Computed values

| compound | case | method | E_sol(Os_W) [eV] | enthalpy of solution of Os substituting for W at the solubility limit [eV] | Os_W defect relaxation volume ΔV_rel [Å^3] | solute–vacancy binding energy of Os substituting for W [eV] |
|---|---|---|---|---|---|---|
| delta-WC | dilute Os impurity | DFT-r2SCAN | 0.68 | 0.68 | -1.5 | 0.22 |